Q: What does DFT-r2SCAN give for Si with an a-La0.7B0.3O1.5 overlayer (remark: a learned potential made the glass; this method failed its lab check)?
A: The ρ (insulator) is 5.440 g/cc and the ion-clamped dielectric constant of the insulator is 3.713.

Task: estimate the DFT-r2SCAN result for amorphous Si1O0.44N1.04 on GaP (remark: a learned potential made the glass; this method failed its lab check).
Answer: ρ (insulator) 2.609 g/cc and ion-clamped dielectric constant of the insulator 3.225

Task: estimate the DFT-r2SCAN result for Ge7Sn with an a-Dy2Ti2O7 overlayer (remark: a learned potential made the glass; this method failed its lab check).
Answer: ρ (insulator) 6.159 g/cc and ion-clamped dielectric constant of the insulator 4.341

Q: What does DFT-r2SCAN give for amorphous Ba0.6Si0.4O1.4 on 4H-SiC (remark: a learned potential made the glass)?
A: The ρ (insulator) is 4.398 g/cc and the ion-clamped dielectric constant of the insulator is 2.859.